| compound | system | functional | remark | ionic polarization from formal charges [μC/cm²] |
|---|---|---|---|---|
| TiO₂:P (rutile, 4 P_Ti and 1 V_Ti in 16 formula units) | minimum-energy configuration among those examined, no residual stress, sp. gr. P1, rutile parent-cell axes (a ≤ b) | DFT (PBEsol) | not checked against measurements; the rutile cell can't hold a distortion that may lower it; the cell is polar, so this may be a frozen ferroelectric's response; undoped rutile TiO2 comes out much too soft; includes local shifts around the defects | 25.7 |
| anatase TiO₂:In,P (1 In and 1 P at Ti sites, 16-formula-unit cell) | minimum-energy configuration among those sampled, fully optimized, Pm symmetry, axes as in undistorted anatase, ordered a ≤ b | DFT (PBEsol) | not checked against measurements; the cell is polar, so this may be a frozen ferroelectric's response; includes local shifts around the defects | 9.1 |
| perovskite superlattice with CaTiO₃ and CaHfO₃ layered parallel to the (001) plane | stress-free P21 phase, 1 cation planes alternating with 1, pseudocubic frame with a ≤ b | DFT (PBEsol) | not checked against measurements; the cell is polar, so this may be a frozen ferroelectric's response | 6.6 |
| perovskite superlattice with BaTiO₃ and BaSnO₃ layered parallel to the (111) plane | repeat unit of 3 + 1 cation layers, cell fully relaxed in R3̄m, pseudocubic a, b, c from shortest to longest | DFT-LDA | not checked against measurements; functionals disagree on whether it's polar | 0.0 |
| TiO₂:Y,Mo (rutile, 2 Y_Ti + 1 Mo_Ti in 16 f.u.) | minimum-energy configuration among those examined, no residual stress, sp. gr. P1, rutile parent-cell axes (a ≤ b) | r2SCAN+rVV10 | not checked against measurements; the rutile cell is partly reconstructed; the rutile cell can't hold a distortion that may lower it; the cell is polar, so this may be a frozen ferroelectric's response; undoped rutile TiO2 comes out much too soft; includes local shifts around the defects | 10.3 |
| BaTiO₃ in the perovskite structure with 1 Na and 1 F substituting for Ba and O, respectively, per 8 f.u. | lowest-energy config. found, stress = 0, SG P1, pseudocubic a ≤ b ≤ c | DFT (PBEsol) | not checked against measurements; functionals give different space groups; the cell is polar, so this may be a frozen ferroelectric's response; includes local shifts around the defects | 20.8 |
| perovskite superlattice with SrZrO₃ and BaZrO₃ layered parallel to the (111) plane | 3 cation planes alternating with 1, at zero stress, P21 space group, pseudo-cubic axes ordered a ≤ b ≤ c | DFT-LDA | not checked against measurements; the cell is polar, so this may be a frozen ferroelectric's response | 1.5 |
| a (001) superlattice of perovskite SrTiO3 and LaScO3 | 1 and 1 cation planes in turn, stress-free, space group Pc, pseudocubic axes a ≤ b | r2SCAN+rVV10 | not checked against measurements; the cell is polar, so this may be a frozen ferroelectric's response; omits the quantum motion that keeps real SrTiO3 non-polar | 18.4 |